{"compound": "substrate-free ZrO2 film 5 cation layers thick, cut parallel to the (211) plane of the antipolar Pbca crystal", "system": "hkl for a 10.1 × 5.3 × 5.1 Å cell, ε_biax = +1.5%, bare", "method": "r2SCAN+rVV10", "remark": "not checked against measurements; the k-mesh can miss a band edge", "ionisation energy (mean of both faces) [eV]": 6.97, "electron affinity (mean of both faces) [eV]": 3.00, "theoretical band gap (counting any surface states) [eV]": 3.97}
{"compound": "substrate-free Hf0.5Zr0.5O2 film 8 cation layers thick, cut parallel to the (100) plane of the antipolar Pbca crystal", "system": "indices based on a 10.0 × 5.2 × 5.1 Å unit cell, layered Hf/Zr ordering, bare surfaces", "method": "one-shot HSE06 on r2SCAN+rVV10 orbitals and geometries", "remark": "this method missed its lab check; the k-mesh can miss a band edge", "ionisation energy (from the bulk band edge, mean of both faces) [eV]": 8.58}
{"compound": "a free-standing (010) film of 8 cation layers cut from monoclinic (P21/c) HfO2", "system": "bare", "method": "HSE06 on r2SCAN+rVV10 geometries", "remark": "not checked against measurements; the k-mesh can miss a band edge", "ionisation energy (mean of both faces) [eV]": 9.05, "electron affinity (mean of both faces) [eV]": 3.60, "theoretical band gap (counting any surface states) [eV]": 5.45}